{"formula": "cubic IrLa3Br3", "sg": "I4132", "xc": "r2SCAN+rVV10", "shear modulus [GPa]": 8.1, "Young's modulus [GPa]": 22.5, "Poisson ratio": 0.39, "density [g/cm³]": 6.33, "hydrostatic bulk modulus [GPa]": 32.6, "universal anisotropy index": 1.4}
{"formula": "tetragonal ZnMg30CuO32", "sg": "P4/mmm", "xc": "DFT (r2SCAN)", "distance to the next valence band of its spin [eV]": 0.51}